Within DFT-r2SCAN, MnBi2S4 (C2/m, No. 12) (at T = 300 K) is found to have a phonon thermal conductivity (κ_ph) of 1.3 W/mK, a lattice thermal conductivity κ_pure of isotopically pure material of 1.3 W/mK, a lattice thermal conductivity at a grain size of 100 nm of 1.1 W/mK, a lattice thermal diffusivity of 0.82 mm²/s, a ρc_v of 1.63 MJ/(m³ K) and a mode-heat-capacity-weighted average anharmonic linewidth as a percentage of frequency of 6.0.